Computed values

According to SOGGA11, Sr2Au6Sn (C2/m) (remark: doubtful: it relaxed to a cell whose proportions differ from the given one's by over 8%) has a ΔHf of -0.47 eV atom⁻¹.
At the MACE-MPA-0 (machine-learned potential) level, Sc4NiPt2Pd (R-3m) shows a ΔHf of -0.99 eV atom⁻¹.
At the rVV10 level, Pt7In (Fm-3m) (remark: doubtful: it includes the strain energy of another functional's geometry) shows a ΔHf of -0.13 eV atom⁻¹.
At the r²SCAN+D4 level, C10H10Cl6IN2P (C2/m) shows a ΔHf of -0.24 eV atom⁻¹.
According to MACE-MPA-0 (machine-learned potential), TiMoSe2Te2 (C2/m) (remark: doubtful: it includes the strain energy of another functional's geometry) has a ΔHf of -0.61 eV atom⁻¹.
According to LDA, Hf2VPt (P4/mmm) has a ΔHf of -0.51 eV atom⁻¹.
At the HSE06 level, LaPd4Al3 (C2/m) (remark: doubtful: it includes the strain energy of another functional's geometry) shows a ΔHf of -1.04 eV atom⁻¹.
At the r2SCAN level, TaAu5 (P4/mmm) shows a ΔHf of -0.05 eV atom⁻¹.
At the HSE06 level, ordered W0.5Mo0.5Te2 (Amm2) (remark: doubtful: it includes the strain energy of another functional's geometry) shows a ΔHf of -0.22 eV atom⁻¹.
At the rev-vdW-DF2 level, In2Te5 (Cmc2_1) shows a ΔHf of -0.19 eV atom⁻¹. As measured, In2Te5 (phase not stated) has a formation enthalpy of -175.3 kJ/mol (298.15 K).
At the PBEsol level, ordered MgS0.25Se0.5Te0.25 (Aem2) shows a ΔHf of -1.15 eV atom⁻¹.
At the LDA level, Sn4PbMgSe6 (C2/m) (remark: doubtful: it includes the strain energy of another functional's geometry) shows a ΔHf of -0.54 eV atom⁻¹.
According to HSE06, Cr2AlC MAX phase has a ΔHf of 0.31 eV atom⁻¹.
At the r²SCAN+rVV10 level, PdSnSe4 (P2_1/c) shows a ΔHf of -0.23 eV atom⁻¹.
At the PBEsol level, MoPt3 (R-3m) shows a ΔHf of -0.19 eV atom⁻¹.
At the PET-OMat-S (machine-learned potential) level, La3Rh2ZnGa2 (Ima2) shows a ΔHf of -0.62 eV atom⁻¹.
According to LDA, Hf4FeZn3 (P4/mmm) (ferromagnetically ordered) (remark: doubtful: it includes the strain energy of another functional's geometry) has a ΔHf of -0.26 eV atom⁻¹.
At the SCAN level, LaAu2GeSb (P4/nmm) (remark: doubtful: it includes the strain energy of another functional's geometry) shows a ΔHf of -0.77 eV atom⁻¹.
According to HSE06, Li3AcAs2 (P-3m1) has a ΔHf of -1.15 eV atom⁻¹.
At the LDA level, Ga3SbAs4 (P3m1) shows a ΔHf of -0.09 eV atom⁻¹.
According to rSCAN, ZrNbTa2Ge2 (P4mm) (remark: doubtful: it includes the strain energy of another functional's geometry) has a ΔHf of -0.54 eV atom⁻¹.
At the OFR2 level, Hg2ZnTe3 (Immm) (remark: doubtful: it includes the strain energy of another functional's geometry) shows a ΔHf of -0.10 eV atom⁻¹.
According to optPBE-vdW, Hf2MoMn3 (R-3m) has a ΔHf of -0.24 eV atom⁻¹.
According to PBEsol, Sr4MgS5 (I4/mmm) has a ΔHf of -1.97 eV atom⁻¹.
At the MACE-MPA-0 (machine-learned potential) level, GdCoAl2 (Cmmm) shows a ΔHf of -0.47 eV atom⁻¹.
According to r2SCAN, Au2GeSe3 (Cc) has a ΔHf of -0.14 eV atom⁻¹.
At the PBEsol level, PbZn5Se2Te4 (P3m1) shows a ΔHf of -0.39 eV atom⁻¹.
At the HSE06 level, HfFe2In (P4/mmm) (remark: doubtful: it includes the strain energy of another functional's geometry) shows a ΔHf of 0.17 eV atom⁻¹.
At the PBEsol level, Ag2GeS3 (Cm) shows a ΔHf of -0.12 eV atom⁻¹. As measured, Ag2GeS3 (Cmc21) has a formation enthalpy of -198 kJ/mol (298 K, EMF).
At the SevenNet-0 (machine-learned potential) level, LiAc2OsSe6 (Fm-3m) shows a ΔHf of -1.00 eV atom⁻¹.
According to PBEsol, ScTiTa2O8 (P2) has a ΔHf of -3.11 eV atom⁻¹.
According to r2SCAN, ordered In0.5Ga0.5P0.5Sb0.5 (P222_1) has a ΔHf of -0.25 eV atom⁻¹.